DFT results

| formula | system | method | remark | ¹⁷O quadrupolar coupling constant C_Q [MHz] |
|---|---|---|---|---|
| amorphous InGaZnO4 of low density (4.75 g/cm³) | O atom (bonded to 2 In and 1 Ga; to 2 In and 2 Ga without the defect; 2.66 Å from the defect) at an O vacancy holding two H (charge +2; as one H on metal and a hydroxyl; the missing O was bonded to 1 In, 1 Ga and 1 Zn; nearest metals Ga at 1.8 Å, In at 2.1 Å, Zn at 2.6 Å, Ga at 3.1 Å and Zn at 3.8 Å) | LAK on r2SCAN geometries | such values missed their lab check; a learned potential made the glass | 4.65 |